A substitutional Pd impurity at the Ni site (Pd$_{\mathrm{Ni}}$) (site 2 of 2) in rhombohedral Fe$_3$Co$_2$Ni$_2$ (R3m) (12.5% Pd) was studied in BEEF-vdW, where its electronic density of states near the Fermi level (within about 0.4 eV) equals 1.161 states/eV per atom, its spin polarization near the Fermi level equals -54.93 %, its total spin magnetic moment of the cell equals 47.69 Bohr magnetons and its largest local magnetic moment (spin contribution) equals 2.552 Bohr magnetons.
Neutral Zr on the Ti site (Zr$_{\mathrm{Ti}}$) in tetragonal ZrTiSi (P4/nmm) (24-atom cell) was studied in MGGAC, where its electronic density of states near the Fermi level (within about 0.4 eV) equals 0.726 states/eV per atom.
Within HSE06, a neutral Mn vacancy in Sr2MnFeO6 (P4/mmm) (40-atom cell) is found to have an electronic density of states near the Fermi level (within about 0.4 eV) of 0.097 states/eV per atom, a spin polarization near the Fermi level of 30.99 %, a total spin magnetic moment of the cell of 21 Bohr magnetons and a largest local magnetic moment (spin contribution) of 3.531 Bohr magnetons.
Within r2SCAN, CrFeCo2 (P4/mmm) (remark: doubtful) is found to have an electronic density of states near the Fermi level (within about 0.4 eV) of 0.617 states/eV per atom, a spin polarization near the Fermi level of -85.89 % and a largest local magnetic moment (spin contribution) of 3.139 Bohr magnetons.
Within PBEsol, a neutral missing Bi atom (v$_{\mathrm{Bi}}$) in hexagonal Sc$_4$InBiN$_2$ (P$\bar{6}$m2) (32-atom cell) is found to have an electronic density of states near the Fermi level (within about 0.4 eV) of 0.532 states/eV per atom.
Within HSE06, tetragonal SrVCoP$_2$ (I$\bar{4}$m2) is found to have an electronic density of states near the Fermi level (within about 0.4 eV) of 0.271 states/eV per atom, a spin polarization near the Fermi level of 15.43 % and a largest local magnetic moment (spin contribution) of 1.577 Bohr magnetons.
Within rev-vdW-DF2, neutral interstitial B (B$_{\mathrm{i}}$) in monoclinic Zr$_5$NbC$_6$ (C2/m) (36-atom cell) is found to have an electronic density of states near the Fermi level (within about 0.4 eV) of 0.234 states/eV per atom.
Within rev-vdW-DF2, a substitutional Ge impurity at the C site (Ge$_{\mathrm{C}}$) in monoclinic Hf$_4$SiC$_2$ (P2$_1$/m) (1 in 8) is found to have an electronic density of states near the Fermi level (within about 0.4 eV) of 0.426 states/eV per atom.
A neutral Sc vacancy (14-fold site) in Sc3Pt4In (R-3m) (32-atom cell) was studied in r2SCAN, where its electronic density of states near the Fermi level (within about 0.4 eV) equals 0.481 states/eV per atom.
A substitutional Rh impurity at the Si site (Rh$_{\mathrm{Si}}$) in tetragonal Ta$_2$Si (ditantalum silicide) (I4/mcm) (1 in 8) was studied in r2SCAN, where its electronic density of states near the Fermi level (within about 0.4 eV) equals 0.553 states/eV per atom.
A neutral missing Te atom (Va$_{\mathrm{Te}}$) (next to 2 V and 1 Zr) in a sheet of Zr$_2$VTe$_6$ (27-atom cell) was studied in PBEsol, where its electronic density of states near the Fermi level (within about 0.4 eV) equals 0.554 states/eV per atom, its spin polarization near the Fermi level equals 26.47 % and its largest local magnetic moment (spin contribution) equals 1.506 Bohr magnetons.
monoclinic ZrSi$_2$ (zirconium disilicide) (C2/c) was studied in MVS, where its electronic density of states near the Fermi level (within about 0.4 eV) equals 0.229 states/eV per atom.